Q: What does HSE06 give for Ag₂Nb₂Se₅S (space group Amm2)?
A: The theoretical band gap is 0.00 eV.

Q: What does HISS give for a (112̄0)-oriented surface of MgCdZn₂Te₄ (space group P3m1) (4.4-Å-thick slab)?
A: The theoretical band gap is 3.70 eV.

Q: What does MVS give for ZnSeF (space group C2)?
A: The theoretical band gap is 2.39 eV.

Task: estimate the r2SCAN result for the (11-20) surface of Y2SnC (space group P63/mmc) (9.0 Å film).
Answer: theoretical band gap 0.00 eV

Task: estimate the SG4 result for a (100)-oriented surface of SrAu₂ZnSn (space group I4̄m2) (4.4-Å-thick slab).
Answer: theoretical band gap 0.00 eV

Q: What does r2SCAN+rVV10 give for an atomically thin sheet of MnS₂O₆F₂ (space group P3̄) (N = 3 layers)?
A: The theoretical band gap is 4.18 eV.

Task: estimate the HISS result for the (11-20) surface of La6RhCo2 (space group P-31m) (13.9 Å film).
Answer: theoretical band gap 0.00 eV

Q: What does PBEsol give for KMgSbBr₆ (space group P312)?
A: The theoretical band gap is 2.95 eV.